Computed values

[r²SCAN] tetragonal Cl4ReSTe (I-4): r2SCAN band gap without spin-orbit coupling = 2.64 eV